DFT results

- GaReSi (P4/nmm): r2SCAN+SOC (remark: The undoped crystal's own electrons and holes change the coefficient by 10 μV/K or more up to 10¹⁸ per cm³ at 300 K, up to 10¹⁹ at 600 K and up to 10²⁰ at 900 K, and the second set's often at heavier doping and lower temperature too. Those values hang on the gap, and on giving electrons and holes the same relaxation time. HSE06 gives these bands a gap of 0.63 eV) Seebeck coefficient at zero doping and T = 900 K 5 μV/K